Simulation summary

Ru2SrP2 (space group I4/mmm) by PBEsol, Reuss's bound at 300 K → Reuss bulk modulus at 300 K by PBEsol 75 GPa
SnNi2Tb (space group Fm-3m) by PBEsol, Reuss's bound at 300 K → Reuss bulk modulus at 300 K by PBEsol 117.7 GPa
GaZnCu2 (space group P-3m1) by PBEsol, Reuss's bound at 300 K → Reuss bulk modulus at 300 K by PBEsol 114.1 GPa
TaSb2 (space group C2/m) by PBEsol, Reuss's bound at 300 K → Reuss bulk modulus at 300 K by PBEsol 108 GPa; vs observed: bulk modulus 131.2 GPa (monoclinic, third-order Birch-Murnaghan fit, high-pressure synchrotron XRD)
GaNb4ScSi3 (space group Pc) by PBEsol, Reuss's bound at 300 K → Reuss bulk modulus at 300 K by PBEsol 164.2 GPa
NdNbO4 (space group C2/c) by PBEsol, Reuss's bound at 300 K → Reuss bulk modulus at 300 K by PBEsol 121.4 GPa
Ni2ScLuB8 (space group Amm2) by PBEsol, Reuss's bound at 300 K → Reuss bulk modulus at 300 K by PBEsol 207.7 GPa
Pd6Ca5Ge6 (space group Im-3m) by PBEsol, Reuss's bound at 300 K → Reuss bulk modulus at 300 K by PBEsol 76.5 GPa
PrBi (space group Fm-3m) by PBEsol, Reuss's bound at 300 K → Reuss bulk modulus at 300 K by PBEsol 53.4 GPa
Ir2PrB2 (space group Fddd) by PBEsol, Reuss's bound at 300 K → Reuss bulk modulus at 300 K by PBEsol 198 GPa
InMgDy (space group P-62m) by PBEsol, Reuss's bound at 300 K → Reuss bulk modulus at 300 K by PBEsol 56.7 GPa
Th5SiBi3 (space group P6_3/mcm) by PBEsol, Reuss's bound at 300 K → Reuss bulk modulus at 300 K by PBEsol 82.9 GPa
half-Heusler RuZrSb by PBEsol, Reuss's bound at 300 K → Reuss bulk modulus at 300 K by PBEsol 146 GPa
Ti5Si3N (space group P63/mcm) by PBEsol, Reuss's bound at 300 K → Reuss bulk modulus at 300 K by PBEsol 165.8 GPa
Hf2BN (space group R-3m) by PBEsol, Reuss's bound at 300 K → Reuss bulk modulus at 300 K by PBEsol 225 GPa
TaDyBa2O6 (space group I4/m) by PBEsol, Reuss's bound at 300 K → Reuss bulk modulus at 300 K by PBEsol 141 GPa
OsHf6Sb2 (space group P-62m) by PBEsol, Reuss's bound at 300 K → Reuss bulk modulus at 300 K by PBEsol 132 GPa
PtPd2TbSi (space group P4mm) by PBEsol, Reuss's bound at 300 K → Reuss bulk modulus at 300 K by PBEsol 143.8 GPa
Ga3Ni2 (space group P-3m1) by PBEsol, Reuss's bound at 300 K → Reuss bulk modulus at 300 K by PBEsol 134.5 GPa
NiSi3P3 (space group Imm2) by PBEsol, Reuss's bound at 300 K → Reuss bulk modulus at 300 K by PBEsol 107.3 GPa
Pd5SrP3 (space group Cmcm) by PBEsol, Reuss's bound at 300 K → Reuss bulk modulus at 300 K by PBEsol 131.1 GPa
NbZr2NaN4 (space group Cmmm) by PBEsol, Reuss's bound at 300 K → Reuss bulk modulus at 300 K by PBEsol 215 GPa
ZnAg (space group Pnma) by PBEsol, Reuss's bound at 300 K → Reuss bulk modulus at 300 K by PBEsol 102 GPa
Cu4MgDy (space group F-43m) by PBEsol, Reuss's bound at 300 K → Reuss bulk modulus at 300 K by PBEsol 101.1 GPa